Calculated properties

We ran transition-state theory on r2SCAN+rVV10 (no better than guessing on published processes) on the initial uptake of Mo(C6H6)2 after the inhibitor acetic acid (100 Pa; a full layer wherever it stays) on bare TiN(100) vs. a-SiO2, σ(OH) = 4.1 nm⁻² (precursor partial pressure 10 Pa) (remark: this method missed its lab check on sticking probabilities; first steps on ideal surfaces, not a film's selectivity; one patch of a glass that a learned potential made; the slab has a lower form; this approach missed its lab check on selectivity; uptake on SiO2 is rough; uptake on TiN(100) is rough) and found that its log₁₀ of the uptake selectivity ratio, TiN(100) over SiO2, at 150 °C is -20.2 and its log₁₀ of the uptake selectivity ratio, TiN(100) over SiO2, at 250 °C is -16.2.